Computed values

According to r2SCAN, Hf3Pd4In2 [P-3m1] has an imaginary part of the interband dielectric function at 3 eV of 12 and an imaginary part of the interband dielectric function at 5 eV of 9.8. At the r2SCAN level, Mg3Ga12Al [P4/mmm] shows an imaginary part of the interband dielectric function at 3 eV of 6.2 and an imaginary part of the interband dielectric function at 5 eV of 1.5. At the r2SCAN level, Sr3MgRh3 [Cmcm] shows an imaginary part of the interband dielectric function at 0.5 eV of 37, an imaginary part of the interband dielectric function at 0.75 eV of 35, an imaginary part of the interband dielectric function at 1 eV of 23, an imaginary part of the interband dielectric function at 1.25 eV of 22, an imaginary part of the interband dielectric function at 1.5 eV of 20 and an imaginary part of the interband dielectric function at 2 eV of 16. According to r2SCAN, LaPt7Sb2P2 [I4/mmm] has an imaginary part of the interband dielectric function at 3 eV of 14 and an imaginary part of the interband dielectric function at 5 eV of 6.9. At the r2SCAN level, La2CoAgN [P4/mmm] shows an imaginary part of the interband dielectric function at 3 eV of 7.9 and an imaginary part of the interband dielectric function at 5 eV of 5.5. At the r2SCAN level, WNi9In2 [P4/mmm] shows an imaginary part of the interband dielectric function at 3 eV of 14 and an imaginary part of the interband dielectric function at 5 eV of 7.2. According to r2SCAN, MgGa12Al7 [R-3] has an imaginary part of the interband dielectric function at 3 eV of 8.0 and an imaginary part of the interband dielectric function at 5 eV of 1.8. At the r2SCAN level, ScNi5Zn7 [Imm2] shows an imaginary part of the interband dielectric function at 3 eV of 13 and an imaginary part of the interband dielectric function at 5 eV of 5.6. At the r2SCAN level, Cu3AsSeS3 [Cm] shows an imaginary part of the interband dielectric function at 0.5 eV of 11, an imaginary part of the interband dielectric function at 0.75 eV of 19, an imaginary part of the interband dielectric function at 1 eV of 13, an imaginary part of the interband dielectric function at 1.25 eV of 9.1, an imaginary part of the interband dielectric function at 1.5 eV of 5.8 and an imaginary part of the interband dielectric function at 2 eV of 6.2. At the r2SCAN level, ordered ScTe0.5Se0.375S0.125 [R-3m] shows an imaginary part of the interband dielectric function at 3 eV of 5.0 and an imaginary part of the interband dielectric function at 5 eV of 7.5. According to r2SCAN, MgRuSn [Fdd2] has an imaginary part of the interband dielectric function at 3 eV of 15 and an imaginary part of the interband dielectric function at 5 eV of 12. According to r2SCAN, Sr3Rh2Cu [R-3c] has an imaginary part of the interband dielectric function at 0.5 eV of 26, an imaginary part of the interband dielectric function at 0.75 eV of 16, an imaginary part of the interband dielectric function at 1 eV of 13, an imaginary part of the interband dielectric function at 1.25 eV of 12, an imaginary part of the interband dielectric function at 1.5 eV of 12 and an imaginary part of the interband dielectric function at 2 eV of 11.